amorphous InGaZnO4 (a-InGaZnO4), H atom (neighbours Zn at 1.72 Å (which has 4 O), In at 1.79 Å (5 O); nearest O at 2.35 and 2.48 Å) at interstitial H (charge -1; as H on metal; nearest metals Zn at 1.7 Å, In at 1.8 Å, Zn at 2.8 Å, In at 2.8 Å and Ga at 2.9 Å) by LAK on r2SCAN geometries (remark: such values missed their lab check, which had only other elements; a learned potential made the glass; usually not the lowest form at this charge) => ²H NMR quadrupolar coupling parameter C_Q 0.082 MHz, quadrupolar asymmetry parameter ηQ 0.03